According to PBEsol, substitutional Hg on the Cd site in cubic perovskite cesium cadmium fluoride (1 in 7) has a substitution energy of 2.31 eV.
According to PBEsol, Sb substituting for Si in Hf3Si2 [P4/mbm] (1 in 12) has a substitution energy of 1.17 eV.
At the PBEsol level, substitutional Br on the N site (site 1 of 2) in beta-ditantalum nitride (1 in 9) shows a substitution energy of 8.82 eV.
At the optB88-vdW level, substitutional I on the Te site (site 1 of 2) in mitrofanovite Pt3Te4 (1 in 16) (remark: doubtful: it includes the strain energy of another functional's geometry) shows a substitution energy of 0.16 eV.
At the r²SCAN level, substitutional In on the Po site in PoSe3 [Im-3m] (1 in 16) (remark: doubtful: the cells may differ in a second way, such as a distortion that only some of them made, so their differences needn't come from the stated change) shows a substitution energy of -1.85 eV.
At the r²SCAN level, Zn substituting for Al (site 1 of 5) in Ti3Ru8Al5 [I4mm] (1 in 10) shows a substitution energy of 1.81 eV.
According to HSE06, Cl substituting for Br (site 2 of 2) in Cs2TaSBr5 [I4mm] (1 in 20) (remark: doubtful: it includes the strain energy of another functional's geometry) has a substitution energy of -0.39 eV.
At the PET-OMat-S+D3(BJ) (machine-learned potential) level, substitutional N on the C site (3-fold site) in ZnC4H4O4 [C2] (1 in 16) shows a substitution energy of 3.52 eV.
According to MACE-MPA-0 (machine-learned potential), substitutional Hg on the In site in MgIn2Ga2 [P4/mbm] (1 in 12) has a substitution energy of 0.10 eV.
According to TM, Br substituting for B in Nb3B2 [P4/mbm] (1 in 12) (remark: doubtful: it includes the strain energy of another functional's geometry) has a substitution energy of 4.08 eV.
According to r²SCAN+rVV10, substitutional F on the O site (site 3 of 3) in Mg3Pb3P2TeO14 [P321] (1 in 28) has a substitution energy of 1.45 eV.
At the r²SCAN level, substitutional Al on the Sn site (12-fold site) in ZrTi6Sn4 [C2/m] (1 in 12) shows a substitution energy of 0.60 eV.
At the PBEsol level, substitutional Co on the Fe site in Mn3FeAl4 [P4/mmm] (1 in 4) shows a substitution energy of -0.57 eV.
At the r²SCAN+D3(BJ) level, substitutional Hf on the Ga site in GaS (gallium(II) sulfide) [R-3m] (1 in 14) shows a substitution energy of 0.77 eV.
According to BEEF-vdW, substitutional Ag on the Cd site (site 4 of 6) in Cd6STe5 [P3m1] (1 in 18) (remark: doubtful: it includes the strain energy of another functional's geometry) has a substitution energy of 1.24 eV.
At the PBEsol level, substitutional Bi on the Ge site (site 2 of 2) in La5Ge2Te [Fmmm] (1 in 8) shows a substitution energy of 0.15 eV.
According to PET-MAD-S 1.6+D3(BJ) (machine-learned potential), Sn substituting for In in Y2ScInN4 [C2/m] (1 in 4) has a substitution energy of 0.38 eV.
At the PBEsol level, substitutional Sn on the Ga site in a sheet of RhGaSe3 (1 in 4) shows a substitution energy of 0.52 eV.
At the MACE-MPA-0 (machine-learned potential) level, substitutional Ag on the Hg site in Rb2NaHgF6 [Fm-3m] (1 in 4) shows a substitution energy of 0.20 eV.
At the PBEsol level, substitutional Sr on the K site in Fr2KAlCl6 [Fm-3m] (1 in 4) (remark: doubtful) shows a substitution energy of 0.85 eV.
At the r²SCAN level, substitutional Ni on the In site (11-fold site) in Pt2In3 [P-3m1] (1 in 18) (remark: doubtful) shows a substitution energy of 1.58 eV.
At the MACE-MPA-0 (machine-learned potential) level, substitutional Ag on the Pd site (next to 2 Pd, 6 Ru and 4 Ta) in Ta2Ru3Pd3 [Pmmm] (1 in 12) shows a substitution energy of 1.40 eV.
According to HSE06, Fe substituting for Mn in a sheet of Mn2CoO6 (1 in 8) (remark: doubtful: the cell may not be fully relaxed) has a substitution energy of 1.87 eV.
According to PBEsol, substitutional Ag on the Mg site in MgV2O4 [Imma] (1 in 4) has a substitution energy of 4.74 eV.
According to SOGGA, O substituting for N in La2ZnN2 [I4/mmm] (1 in 10) (remark: doubtful: it includes the strain energy of another functional's geometry) has a substitution energy of -2.90 eV.
At the HSE06 level, Rh substituting for Cu in BaCu2O2 [I41/amd] (1 in 12) shows a substitution energy of 1.29 eV.
According to PBEsol, substitutional In on the Si site in Ba2Pt5Si [I4mm] (1 in 4) has a substitution energy of 2.07 eV.
At the vdW-DF-cx level, Pt substituting for Au in Nb6RhAu [Pm-3] (1 in 4) (remark: doubtful: it includes the strain energy of another functional's geometry) shows a substitution energy of -1.19 eV.
According to PET-MAD-S 1.6 (machine-learned potential), Br substituting for Te in Cu2HgSnTe4 [I-42m] (1 in 16) has a substitution energy of -0.06 eV.
At the MACE-MPA-0 (machine-learned potential) level, substitutional Pb on the Sc site (3-fold site) in Sc2Ge3S3Te3 [R3m] (1 in 6) (remark: doubtful: it includes the strain energy of another functional's geometry) shows a substitution energy of 2.60 eV.
At the PBEsol level, Ga substituting for Al (next to 8 Al and 6 Cr) in CrAl2 [Cmcm] (1 in 32) shows a substitution energy of 0.12 eV.
According to LDA, substitutional Mg on the In site in In2SbBi [P-4m2] (1 in 16) (remark: doubtful: it includes the strain energy of another functional's geometry) has a substitution energy of -0.14 eV.